| compound | case | method | remark | E_vac at the face with positive polarisation charge referenced to E_vac at the face with negative polarisation charge [eV] |
|---|---|---|---|---|
| unsupported 8-cation-layer (101) slab cleaved from ferroelectric o-HfO2 (Pca21) | polar axis ∥ c, 3 O_ads (peroxide)/36 Å² on each face | r2SCAN on r2SCAN+rVV10 geometries | not checked against measurements; it may have no barrier to the lower form; only metastable | -2.88 |
| unsupported 8-cation-layer (101) slab cleaved from ferroelectric o-ZrO2 (Pca21) | polar axis [001], adsorbates: Cl⁻ (positive face) and H⁺ (negative face), 1 each per 37 Å² | PBEsol on r2SCAN+rVV10 geometries | not checked against measurements; sensitive to the arrangement of H | 1.08 |
| unsupported 6-cation-layer (001) slab cleaved from ferroelectric o-Hf0.5Zr0.5O2 (Pca21) | polar along c, alternating Hf/Zr cation planes, 26 Å² surface cell with 1 HCl added per face, faces named after the polarization direction as cut | HSE06 on r2SCAN+rVV10 geometries | not checked against measurements; the film left that phase as it relaxed, and what it became depends on the search; sensitive to the arrangement of H | 0.00 |
| wurtzite GaN (0001) slab model (space group P63mc, 5 cation layers, no substrate) | no adsorbates | LDA on r2SCAN+rVV10 geometries | not checked against measurements; unsure, as the film's gap is nearly or fully closed in r2SCAN+rVV10; it may have no barrier to the lower form; only metastable | -2.51 |
| wurtzite ZnO (0001) slab model (space group P63mc, 6 cation layers, no substrate) | 2×2 supercell, 2 NH2⁻ adsorbed on the positive surface and as many H⁺ on the negative surface per 36 Å² cell | r2SCAN+rVV10 | not checked against measurements; sensitive to the arrangement of H | -0.20 |